{"compound": "rhombohedral ordered IrPSe₀.₇₅S₀.₂₅", "space_group": "R3, No. 146", "method": "PET-OMat-S (machine-learned potential)", "softest optical mode frequency at q = 0 (negative if unstable) [cm⁻¹]": 120.2}
{"compound": "trigonal ordered GeZnSe₀.₅Te₁.₅", "space_group": "P3m1, No. 156", "method": "r2SCAN+rVV10", "cell volume per atom [Å^3/atom]": 32}